{"compound": "N on C's site with added H near the interface of nitrided SiO2 on the polar faces of 4H-SiC", "system": "6.4 Å from interface 1 into the 4H-SiC, Si-face (0001) 4H-SiC in contact with nitrided SiO2", "method": "DFT (r2SCAN)", "remark": "one site in one model; its depth differs with its charge; not checked against measurements", "dissociation energy to interstitial H 4.9 Å inside the 4H-SiC, Fermi level at the top of the 4H-SiC valence band [eV]": -0.40}